Simulation summary

With HSE06, we obtain for the indium oxide In2O3 (C2/m, #12) (-1.5% axial strain in the [100] direction) a calculated band gap of 2.16 eV. Measurements on unstrained In2O3 (Ia-3) find a band gap of 2.8 eV (indirect).
With optB88-vdW, we obtain for ordered SrS0.5Se0.5 (R-3m, #166) a calculated band gap of 2.47 eV.
Calculations on intermetallic Ti3Co2Ir3 (P-62m, #189) with HISS yield a density of states within about 0.2 eV of the Fermi level of 0.574 states/eV per atom.
With PET-MAD-S 1.6+D3(BJ) (machine-learned potential), we obtain for Bi2S3Sb2Te3 (R-3m, #166) (remark: without LO-TO splitting) a highest zone-center phonon of 246 cm-1.
With HSE06, we obtain for H-phase AlNTi2 ([0001]–[11-20] shear strain: +3.38%) a density of states within about 0.2 eV of the Fermi level of 0.357 states/eV per atom, an energy relative to the unstrained cell of 6.353 meV/atom and a shear stress of 4.690 GPa.
With optB86b-vdW, we obtain for AgCd2GaO4 (I-42m) a density of states within about 0.2 eV of the Fermi level of 0.253 states/eV per atom.
Calculations on the calcium zinc phosphide CaZnP (C2/m, #12) (+2% axial strain in the [010] direction) with HSE06 yield a calculated smallest direct gap of 1.234 eV, an energy relative to the unstrained cell of 2.053 meV/atom and a uniaxial stress, positive in tension of 1.496 GPa.
Calculations on intermetallic Ti5W3 (Cmmm, #65) with PBEsol yield a density of states within about 0.2 eV of the Fermi level of 1.516 states/eV per atom, a shear modulus (Hill average) of 43.49 GPa, a Young's modulus (Hill average) of 120.7 GPa, a Poisson's ratio (Hill average) of 0.388, a longitudinal speed of sound in a polycrystal of 4.769 km/s and a transverse speed of sound in a polycrystal of 2.039 km/s.
With MACE-MPA-0 (machine-learned potential), we obtain for Mg2ScAu (F-43m) a shear modulus (Hill average) of 31.93 GPa, a Young's modulus (Hill average) of 83.09 GPa, an elastic constant C11 of 89.34 GPa, an elastic constant C12 of 59.74 GPa, an elastic constant C44 of 53.08 GPa and a Poisson's ratio (Hill average) of 0.301.
Calculations on TiNiCo5 (P4/mmm) (on the lattice of TiNiPt5) with WC (remark: doubtful) yield a magnetic moment of 1.15 μB/atom.
With PBEsol, we obtain for intermetallic Y2Ir2In (Immm, #71) a lowest optical phonon at the zone centre (negative if imaginary) of 83.63 cm⁻¹.
Calculations on LaNiCuSi (P-6m2) with SCAN+rVV10 yield a calculated band gap of 0.00 eV.